[r²SCAN+rVV10] pristine monoclinic HfO2(001), Cl atom (bonded to Hf of the surface) of reacted Cl2 (split into Cl (on Hf) and Cl (on O)), θ = 0.95 nm⁻² (remark: the surface is metastable, as it has a lower form; other products may be lower): adsorbate–surface Cl–Hf bond length = 2.38 Å, z − z(top heavy atom of the adsorbate-free surface) = 0.9 Å